Calculated properties

indium gallium oxide (amorphous, 2 In per 1 Ga), In atom (bonded to 6 O; 3.97 Å from the defect) at interstitial H (charge +1; as a hydroxyl; nearest metals In at 2.6 Å, In at 2.8 Å, In at 2.8 Å, Ga at 3.3 Å and In at 3.6 Å) / HSE06 on r2SCAN geometries (remark: such values missed their lab check, which had only other elements; a learned potential made the glass) / ¹¹⁵In nuclear quadrupole coupling constant (C_Q) -373 MHz
amorphous In-Zn oxide (In:Zn = 5:1), In atom (with a share of the trapped electrons; neighbours O at 2.19, 2.24, 2.40 and 2.50 Å; nearest metal Zn at 2.62 Å; 1.8 Å from the defect) at an O vacancy with one H 2.8 Å away (charge -1; as H on metal; the missing O was bonded to 2 In and 1 Zn; the metals nearest to the vacant site are In at 1.8 Å, Zn at 1.9 Å, In at 2.5 Å, Zn at 2.7 Å and In at 3.6 Å) / LAK on r2SCAN geometries (remark: such values missed their lab check, which had only other elements; a learned potential made the glass; it may ionize in a larger cell; metals trap two of the electrons, and in HSE06 such forms are almost never as stable as charge +1; the sign means little, as η is near 1) / ¹¹⁵In nuclear quadrupole coupling constant (C_Q) 227 MHz / η (EFG) 0.93
indium zinc oxide (amorphous, 2 In per 1 Zn), In atom (bonded to 5 O at 2.02 to 2.30 Å), melt-quench model no. 7, without defects / r2SCAN with semicore states (remark: such values missed their lab check, which had only other elements; a learned potential made the glass) / ¹¹⁵In nuclear quadrupole coupling constant (C_Q) -229 MHz
amorphous phase of In-Ga-Zn-O with 2:1:2 cation stoichiometry, In atom (bonded to 7 O; 3.79 Å from the defect) at an O vacancy holding one H (charge +1; as H on metal; the missing O was bonded to 1 Ga and 3 Zn; nearest metals Zn at 2.0 Å, Zn at 2.2 Å, Ga at 2.3 Å, Zn at 2.7 Å and Zn at 3.3 Å) / LAK on r2SCAN geometries (remark: such values missed their lab check, which had only other elements; a learned potential made the glass) / ¹¹⁵In nuclear quadrupole coupling constant (C_Q) -85 MHz